r²SCAN+rVV10 predicts that P21/c Hf0.5Zr0.5O2 with 6.25% of the cations replaced by Ge (on a (111) polar-phase template at -2% epitaxial strain, in its own energetically favored orientation, one Hf15Zr15Ge2O64 quasirandom configuration) (remark: the monoclinic phase is strongly distorted) has a mean Bader charge of Ge of 2.53 e, a mean Bader charge of Hf of 2.72 e, a mean Bader charge of Zr of 2.69 e and a mean Bader charge of O of -1.35 e.